DFT results

| Formula | Symmetry | Case | Theory | Result |
|---|---|---|---|---|
| Ba2CuNi3P8 | P-4m2 | - | GAM | D(E) averaged from about 0.4 eV below to about 0.4 eV above E_F 0.321 states/eV per atom |
| Ag7AuAl2Sb | Cm | - | DFT-HSE06 | D(E) averaged from about 0.4 eV below to about 0.4 eV above E_F 0.249 states/eV per atom |
| Sn4Si7C | Pm, monoclinic | biaxial ε_∥ = -2%, (010) plane | DFT-PBEsol | D(E) averaged from about 0.4 eV below to about 0.4 eV above E_F 0.162 states/eV per atom; energy difference ΔE with respect to the unstrained lattice 8.073 meV atom⁻¹; average in-plane stress (tensile positive) -2.842 GPa |
| Pt4NiAg | P4/mmm, tetragonal | alternating spin-up and spin-down (100) planes | DFT-r2SCAN | D(E) averaged from about 0.4 eV below to about 0.4 eV above E_F 0.948 states/eV per atom; largest single-site spin moment (m_max) 0.997 Bohr magnetons; E − E(FM start) 79.70 meV per Ni atom |
| HfFe2Pd9 | P4/mmm, tetragonal | biaxial ε_∥ = -1%, (110) plane | DFT-HSE06 | D(E) averaged from about 0.4 eV below to about 0.4 eV above E_F 0.317 states/eV per atom; spin polarisation near the Fermi level -15.12 %; largest single-site spin moment (m_max) 3.874 Bohr magnetons |
| VWO4 | Pmc2_1, orthorhombic | - | DFT-r2SCAN | D(E) averaged from about 0.4 eV below to about 0.4 eV above E_F 0.264 states/eV per atom; spin polarisation near the Fermi level 39.24 %; largest single-site spin moment (m_max) 1.524 Bohr magnetons |
| Ag3BiSe4 | Pmm2, orthorhombic | - | SOGGA | D(E) averaged from about 0.4 eV below to about 0.4 eV above E_F 0.669 states/eV per atom |
| HfZrIn6 | P4/mmm, tetragonal | - | DFT-r2SCAN | D(E) averaged from about 0.4 eV below to about 0.4 eV above E_F 0.291 states/eV per atom; energy difference ΔE with respect to the P4/nmm ordered configuration 0.110 meV atom⁻¹ |